formula	theory	remark	electronic reaction energy [eV]	reaction free energy with each gas at 1 bar (200 °C) [eV]	reaction free energy with each gas at 1 bar (300 °C) [eV]	reaction free energy with each gas at 1 bar (400 °C) [eV]
reaction TaBr5(g) + H2(g) + NH3(g) → TaN(s) + 5 HBr(g)	r2SCAN+rVV10//rev-vdW-DF2	this method missed its lab check, putting depositions too far uphill	2.29	0.74	0.49	0.25
reaction MoBr4(g) + NH3(g) → MoN(s) + 1/2 Br2(g) + 3 HBr(g)	RPBE//rev-vdW-DF2	this method missed its lab check, putting depositions too far uphill	1.88	0.85	0.71	0.56
reaction Rh(C2H4)2Cp(g) + 1/2 CH3OH(g) → Rh(s) + CpH(g) + 2 C2H4(g) + 1/2 HCHO(g)	RPBE//rev-vdW-DF2	this method missed its lab check, putting depositions too far uphill	0.54	-1.12	-1.43	-1.73
reaction HfI4(g) + 2 SiH2I2(g) → HfSi2(s) + 2 H2(g) + 8 I(g)	RPBE//rev-vdW-DF2	this method missed its lab check, putting depositions too far uphill	14.10	10.86	10.18	9.51